Simulation summary

Calculations on a 2D sheet of monoclinic Hf2TaS5Te (space group Cm, monoclinic) (thickness 1 layer) with r2SCAN+D3(BJ) (remark: doubtful) yield a work function of 4.86 eV.
Calculations on the N_{C} defect in B1 NbC (dopant: N, 25%) with LAK yield a density of electronic states g(E) within roughly 0.4 eV on either side of the Fermi level of 0.412 states/eV per atom.
With r2SCAN+D3(BJ)-ATM, we obtain for the neutral v_{N} defect (site 4 of 8) in monoclinic Sc2InAl5N8 (space group Pm, monoclinic) (32 atoms/cell) (remark: doubtful) a total spin moment per cell of 0.500 μB and a largest local magnetic moment (spin contribution) of 0.070 μB.
Calculations on TaNbCo4Ga2 (space group P4/mmm) with BEEF-vdW (remark: doubtful: it includes the strain energy of another functional's geometry) yield a mixing energy relative to TaCo2Ga and NbCo2Ga in the Fm-3m structure of -0.637 meV atom⁻¹.
With DFT (PBEsol), we obtain for a (001)-oriented monoclinic PdAu2Sn2 surface (space group C2/c, monoclinic) (6.6 Å thick layer) a surface energy γ of 0.79 J/m^2.
Calculations on matlockite-type BaFCl with r2SCAN meta-GGA yield a lattice constant a of 4.400 angstrom and a unit-cell parameter c of 7.228 angstrom. When it is measured, a = 4.394 Å (PbFCl type).
Calculations on CrSi2-type NbGe2 with r2SCAN meta-GGA yield a lattice constant a of 4.980 angstrom, a unit-cell parameter c of 6.773 angstrom, a density of 8.155 g/cm^3, a nearest-neighbor distance averaged over all atoms of 2.669 angstrom and a shortest interatomic distance of 2.661 angstrom. In the lab, it shows a = 4.966 Å (CrSi2 type) and a density of 8.295 g/cm³ (CrSi2 type, X-ray density).
Calculations on cubic Nb6CuPb (space group Pm-3, cubic) with r2SCAN+SOC yield a density of electronic states g(E) within roughly 0.4 eV on either side of the Fermi level of 1.201 states/eV per atom.
Calculations on a 2D sheet of rhombohedral Ta2W2O11 (space group R-3m, rhombohedral) (thickness 1 layer) with rVV10 yield a CBM depth below vacuum of 6.01 eV.
Calculations on monoclinic MgAl2Se2Te2 (space group C2, monoclinic) with r2SCAN meta-GGA yield an enthalpy of formation of -0.93 eV/atom.
With DFT (PBEsol), we obtain for a (110)-oriented tetragonal Fe2Pt3Ni surface (space group P4/mmm, tetragonal) (7.6 Å thick layer) a nearest-neighbor distance averaged over all atoms of 2.586 angstrom, an extent of the slab's atomic coordinates along the surface normal of 5.671 angstrom and a shortest interatomic distance of 2.559 angstrom.
Calculations on trigonal MoMnGaC (space group P-3m1, trigonal) with PET-OMat-S (machine-learned potential) yield a modulus of rigidity (Hill average) of 86.80 GPa, a Hill-averaged Young's modulus of 224.5 GPa, a C11 of 279.0 GPa, a C12 of 100.6 GPa, a C13 of 150.8 GPa and a C33 of 273.7 GPa.
With DFT (PBEsol), we obtain for a (100)-oriented monoclinic AuAsTe surface (space group C2/m, monoclinic) (11.5 Å thick layer) a surface energy γ of 0.49 J/m^2.
With DFT (PBEsol), we obtain for a (110)-oriented tetragonal HfGeO4 surface (space group I4_1/amd, tetragonal) (11.8 Å thick layer) an IP of 7.82 eV.
With HISS, we obtain for a 2D sheet of orthorhombic AgHS (space group Aem2, orthorhombic) (2L) an IP of 6.30 eV.
Calculations on the Si_{Sn} defect (next to 1 Bi and 5 Sb) in orthorhombic Sn5BiSb4 (space group Fmmm, orthorhombic) (1 of 15 replaced) with r2SCAN meta-GGA yield a density of electronic states g(E) within roughly 0.4 eV on either side of the Fermi level of 0.471 states/eV per atom.
Calculations on a (100)-oriented orthorhombic KPdH surface (space group Cmcm, orthorhombic) (13.6 Å thick layer) with DFT-LDA (remark: doubtful: it includes the strain energy of another functional's geometry) yield a surface energy γ of 0.35 J/m^2.
With HSE06 hybrid DFT, we obtain for a neutral F vacancy (site 3 of 4) in BaBr2F8 (space group I-4) (44-atom cell) (remark: doubtful) a theoretical widest band gap in the vicinity of the Fermi level of 2.760 eV.
With optB86b-vdW, we obtain for a neutral Mo vacancy (site 3 of 3) in W2Mo3AlN6 (space group P3m1) (48-atom cell) a density of electronic states g(E) within roughly 0.4 eV on either side of the Fermi level of 0.557 states/eV per atom.
Calculations on tetragonal Ti4PdZn (space group P4/mmm, tetragonal) with WC yield a density of electronic states g(E) within roughly 0.4 eV on either side of the Fermi level of 0.779 states/eV per atom.
With HSE06 hybrid DFT, we obtain for the (010) surface of SrO3 (space group Aea2) (12.9 Å film) a nearest-neighbor distance averaged over all atoms of 1.694 angstrom, an extent of the slab's atomic coordinates along the surface normal of 11.17 angstrom and a shortest interatomic distance of 1.417 angstrom.
Calculations on orthorhombic HfZrTi2Nb4Ge4 (space group Amm2, orthorhombic) with DFT-LDA yield a density of electronic states g(E) within roughly 0.4 eV on either side of the Fermi level of 0.568 states/eV per atom.
With HSE06 hybrid DFT, we obtain for ScMo2In4 (space group I4/mmm) a K0 of 122 GPa.
With HSE06 hybrid DFT, we obtain for Sr2Ni4Mg3Zn3 (space group Cmmm) a K0 of 62 GPa.